Computed values

r²SCAN run on Cu1 N3 Si2(021) surface in Cc, No. 9 (remark: may be polar) finished: γ_surf = 2.24 J/m^2
r²SCAN run on PdF2 in Pa-3, (100) surface finished: γ_surf = 0.87 J/m^2
r²SCAN run on Al3 In1 P4(230) surface in Pmc2_1, No. 26 finished: γ_surf = 0.90 J/m^2
r²SCAN run on C1 N1 Ta2(101) surface in I4_1/amd, No. 141 finished: γ_surf = 1.88 J/m^2
r2SCAN+U run on K2Ni2Si2O7 in C2/m, (001) surface finished: γ_surf = 0.57 J/m^2
r²SCAN run on Cu3 Ga1 Hg4(103) surface in P4/mmm, No. 123 (remark: perhaps lowered by a distortion) finished: γ_surf = 0.42 J/m^2
r²SCAN run on N1 Ta3 Zn1(130) surface in Cmcm, No. 63 finished: γ_surf = 2.14 J/m^2
r²SCAN run on As2 Bi1 Ga4 Ge1(010) surface in Pmm2, No. 25 finished: γ_surf = 0.58 J/m^2
r²SCAN run on Au7 Cu1 In1 Nb1(100) surface in Cm, No. 8 finished: γ_surf = 1.17 J/m^2
r2SCAN+rVV10 run on Al1 In1 P2(110) surface in Pmc2_1, No. 26 finished: γ_surf = 0.87 J/m^2
r²SCAN run on Cu2 Se3 Si1(010) surface in Cc, No. 9 finished: γ_surf = 0.54 J/m^2
r2SCAN+rVV10 run on Cl6 K2 Pb1 Sn1(130) surface in P2_1/c, No. 14 finished: γ_surf = 0.27 J/m^2
r²SCAN run on Al1 Ca1 Li1 Mg2 N4 Sr1(22-1) surface in P2/m, No. 10 finished: γ_surf = 0.90 J/m^2
r2SCAN+rVV10 run on I4 K6 Pd1(10-11) surface in R-3c, No. 167 finished: γ_surf = 0.21 J/m^2
r²SCAN run on La4 O4 Se1 Te1(01-12) surface in P-3m1, No. 164 finished: γ_surf = 0.49 J/m^2
r²SCAN run on Co2 Fe1 Si3(110) surface in P2_12_12_1, No. 19 finished: γ_surf = 2.07 J/m^2